monoclinic RhBa2Ge [No. 11], double counting: fixed, bands: pbesol, kelvin: 600; PBEsol+DMFT at 600 K with a fixed double counting; percentage of magnetic-ion-derived states at the poorer edge of the DMFT gap Eg, reported as 0 if Eg is zero or set by a wide band: 0.00 %
orthorhombic AlFeMn2 [No. 44]; r2SCAN+DMFT at 600 K with a fixed double counting; percentage of magnetic-ion-derived states at the poorer edge of the DMFT gap Eg, reported as 0 if Eg is zero or set by a wide band: 0.00 %
orthorhombic RhCrCuSe4 [No. 74]; PBEsol+DMFT at 600 K with a fixed double counting; percentage of magnetic-ion-derived states at the poorer edge of the DMFT gap Eg, reported as 0 if Eg is zero or set by a wide band: 0.00 %
La3Ni2B2N3 [I4/mmm], double counting: fixed, bands: pbesol, kelvin: 600; PBEsol+DMFT at 600 K with a fixed double counting; percentage of magnetic-ion-derived states at the poorer edge of the DMFT gap Eg, reported as 0 if Eg is zero or set by a wide band: 0.00 %